1. copper vanadium oxide CuV₂O₆ (P1̄), (1 0 1) slab: r2SCAN+U ionization potential (IP) 7.78 eV
2. BiOS (1 0 1) (I4/mmm): r2SCAN+D4 ionization potential (IP) 4.50 eV
3. barium gold phosphide BaAu₂P₄ (Fddd), (0 0 1) slab: r2SCAN ionization potential (IP) 2.34 eV
4. lithium calcium phosphide Li₄CaP₂ (R3̄m), (0001) slab: r2SCAN ionization potential (IP) 3.22 eV
5. olivine-type Ca₂SiS₄ (1 2 1): r2SCAN+rVV10 ionization potential (IP) 5.58 eV
6. Ge₄Te₃S (1 0 1̄) (P2/c): r2SCAN+rVV10 ionization potential (IP) 4.62 eV
7. strontium mercury cadmium oxide SrHg₁₂Cd₁₁O₂₄ (C2/m), (3 3 2̄) slab: r2SCAN ionization potential (IP) 5.25 eV
8. Zn2GaO2N (Cmc21), (100) surface: r2SCAN ionization potential (IP) 5.74 eV
9. CuIn₂AsTe₂ (0 0 1) (I4̄m2): r2SCAN+rVV10 ionization potential (IP) 4.89 eV
10. gallium aluminum telluride GaAl₂Te₃ (C2/m), (2 0 1̄) slab: r2SCAN+rVV10 ionization potential (IP) 5.20 eV
11. strontium magnesium arsenide SrMg₂As₂ (P3̄m1), (101̄1) slab: r2SCAN ionization potential (IP) 3.93 eV
12. Sr₃MgSi₂O₈ (3 1 0) (C2/c): r2SCAN ionization potential (IP) 6.01 eV